[r²SCAN-D4//ωB97X-D3(BJ)] gas-phase dissociative electron attachment e⁻ + TiCl3(dmp) → TiCl2(dmp) + Cl⁻, dmp: 3-dimethylaminopropyl (remark: not checked against measurements): thermochemical threshold energy at 0 K = 0.36 eV
[r²SCAN-D4//ωB97X-D3(BJ)] dissociative ionization of gaseous Fe(CO)3(PF3) by electron impact to give Fe(CO)2(PF3) + CO⁺ + 2 e⁻ (remark: not checked against measurements; the double hybrid and the other functionals disagree; a ground state's spin is unsure): thermochemical threshold energy at 0 K = 15.66 eV
[CCSD(T)//ωB97X-D3(BJ)] gas-phase dissociative ionization e⁻ + Pt(MeCp) → Pt⁺ + MeCp + 2 e⁻ (remark: not checked against measurements; a large triples correction): thermochemical threshold energy at 0 K = 11.56 eV
[B2GP-PLYP-D3(BJ)//ωB97X-D3(BJ)] gas-phase ion-pair formation e⁻ + CoFCl(tmeda) → CoFCl⁻ + tmeda⁺ + e⁻, tmeda: tetramethylethylenediamine (remark: not checked against measurements; spin-contaminated): thermochemical threshold energy at 0 K = 7.24 eV
[B2GP-PLYP-D3(BJ)//ωB97X-D3(BJ)] gas-phase dissociative electron attachment e⁻ + TiCl3(hfac) → TiCl2(hfac) + Cl⁻, hfac: hexafluoroacetylacetonato (remark: not checked against measurements): thermochemical threshold energy at 0 K = -0.24 eV
[CCSD(T)//ωB97X-D3(BJ)] gas-phase dissociative ionization e⁻ + GaMe2(NEtMe) → GaMe2 + NEtMe⁺ (rearranged) + 2 e⁻ (remark: not checked against measurements): thermochemical threshold energy at 0 K = 8.78 eV
[B2GP-PLYP-D3(BJ)//ωB97X-D3(BJ)] the gas-phase ion-pair formation e⁻ + TaCl4(hfac) → TaCl3(hfac)⁺ + Cl⁻ + e⁻, hfac: hexafluoroacetylacetonato (remark: not checked against measurements): thermochemical threshold energy at 0 K = 7.23 eV
[r²SCAN-D4//ωB97X-D3(BJ)] formation of the Te(NiPr2)⁺/Cl⁻ ion pair in electron collisions with free TeCl(NiPr2) molecules (remark: not checked against measurements; a ground state's spin is unsure): thermochemical threshold energy at 0 K = 6.20 eV